Simulation summary

B3LYP-D4/C-PCM with no outer waters run on [Zn(C2H6O2)(H2O)4]²⁺ in aqueous solution, octahedral, singlet, ligand bound by 2 alcohol OH, protonated at coordinated alcohol O ×2; ligand, in any protonation state: ethylene glycol finished: bond length from Zn to the ligand's alcohol OH = 2.147 Å, d_min(Zn–OH2) = 2.102 Å, longest Zn–water bond distance = 2.123 Å